Calculated properties

[DFT (r2SCAN)] DyZrB4 [P6/mmm], (10-12) surface: E_vac − E_F = 3.53 eV
[DFT (r2SCAN)] CuNi₂Mn₃ (0001) [P-3m1, No. 164]: E_vac − E_F = 4.04 eV
[DFT (r2SCAN)] ordered ScGe₀.₅Si₀.₅O (100) [P-4m2, No. 115]: E_vac − E_F = 3.83 eV
[DFT (r2SCAN)] Co₄Mn (11-20) [R-3m, No. 166]: E_vac − E_F = 4.71 eV
[r2SCAN+rVV10] Nb₂Ti (0001) [P-3m1, No. 164]: E_vac − E_F = 3.52 eV
[DFT (r2SCAN)] Si₁₂C₁₃P (210) [I-4, No. 82]: E_vac − E_F = 4.90 eV
[DFT (PBEsol)] CuTi₃ (111) [Pm-3n, No. 223]: E_vac − E_F = 3.59 eV
[DFT (r2SCAN)] Zn₄Cu₃Pd (114) [I4/mmm, No. 139]: E_vac − E_F = 4.76 eV
[DFT (r2SCAN)] Cu₁₀Si₃ (110) [P-43m, No. 215]: E_vac − E_F = 4.79 eV
[DFT (r2SCAN)] V3W [Fm-3m], (221) surface: E_vac − E_F = 4.10 eV
[DFT (r2SCAN)] Y3As2Se [Immm], (105) surface: E_vac − E_F = 3.00 eV
[r2SCAN+rVV10] PtTa₂Se₂ (001) [I4/mmm, No. 139]: E_vac − E_F = 4.94 eV
[DFT (r2SCAN)] MoNbSi₄ (103) [P4/mmm, No. 123]: E_vac − E_F = 4.40 eV
[DFT (r2SCAN)] Zr₂HfO (001) [Pnna, No. 52]: E_vac − E_F = 3.00 eV
[DFT (r2SCAN)] Cu2GaO4 [R-3m], (10-11) surface: E_vac − E_F = 5.71 eV
[r2SCAN+rVV10] W₃Ta₂Si₁₀ (110) [I4/mmm, No. 139]: E_vac − E_F = 4.26 eV
[DFT (r2SCAN)] Nb₄SiSb₂ (110) [I4/mcm, No. 140]: E_vac − E_F = 4.80 eV
[DFT (r2SCAN)] BeV₂Si₃ (031) [C222₁, No. 20]: E_vac − E_F = 4.16 eV
[r2SCAN+rVV10] thulium disulfide (TmS₂) [P4/nmm, No. 129], (001) facet: E_vac − E_F = 5.53 eV
[DFT (r2SCAN)] LiCd3 [Pm-3m], (221) surface: E_vac − E_F = 3.86 eV
[DFT (PBEsol)] hafnium(III) nitride (HfN) [P6₃/mmc, No. 194], (10-10) facet: E_vac − E_F = 3.08 eV; vs lab value: HfN (Fm-3m): work function 3.7 eV
[DFT (r2SCAN)] ordered Mg₀.₂₅Cd₀.₇₅ (211) [Pm-3m, No. 221]: E_vac − E_F = 3.86 eV
[DFT (r2SCAN)] B₅CN₄ (11-20) [R3m, No. 160]: E_vac − E_F = 5.11 eV
[r2SCAN+rVV10] Hf₂Si₃ (012) [Pmmn, No. 59]: E_vac − E_F = 4.69 eV
[DFT (r2SCAN)] IrRhO₄ (130) [Cmmm, No. 65]: E_vac − E_F = 5.98 eV
[DFT (r2SCAN)] AlRu₄Si₃ (001) [P4/mmm, No. 123]: E_vac − E_F = 4.76 eV
[DFT (r2SCAN)] BeNiMn₂ (102) [P4/nmm, No. 129]: E_vac − E_F = 4.07 eV
[DFT (PBEsol)] Cr3N [P6322], (10-10) surface, no spin: E_vac − E_F = 4.24 eV
[DFT (r2SCAN)] BaCu2 [P6/mmm], (10-12) surface: E_vac − E_F = 2.58 eV
[DFT (r2SCAN)] CoTaHf (101) [P4/mbm, No. 127], non-spin-polarized: E_vac − E_F = 4.06 eV
[DFT (PBEsol)] Re₃Nb₂Ta₂ (001) [I4/mmm, No. 139]: E_vac − E_F = 4.27 eV
[r2SCAN+rVV10] Zn₄Sb₂Te₃ (105) [P2₁2₁2, No. 18]: E_vac − E_F = 5.23 eV